{"compound": "C15 TaV2", "space_group": "Fd-3m", "method": "DFT (r2SCAN)", "remark": "doubtful", "λep": 1.172, "electron mean free path (EMFP) at 300 K [nm]": 1.418}
{"compound": "Ag", "experimental value": "electron–phonon coupling constant = 0.1 (empirical, from tunnelling, Tc and specific heat)", "method": "DFT (r2SCAN)", "λep": 0.140, "electron mean free path (EMFP) at 300 K [nm]": 49.47}
{"compound": "MgCu2-type Zn2Zr", "system": "under uniaxial strain of -2% in the [001] direction", "method": "DFT (r2SCAN)", "remark": "doubtful: the k-mesh, or the interpolation on it, may be too coarse", "λep": 0.952}
{"compound": "B19 IrW", "system": "(001) in-plane biaxial strain of -0.75%", "method": "DFT (PBEsol)", "λep": 0.426, "electron mean free path (EMFP) at 300 K [nm]": 8.617}